DFT results

At the HSE06 level, SrBi2SnO6 [R3] (-2.4% biaxial strain in the (10-10) plane) shows a cell volume per atom of 16.6 Å³ per atom.

At the WC level, BaPdBi2 [Cmcm] (on the lattice of BaPdSb2) shows a density of electronic states g(E) within roughly 0.2 eV on either side of the Fermi level of 0.300 states/eV per atom.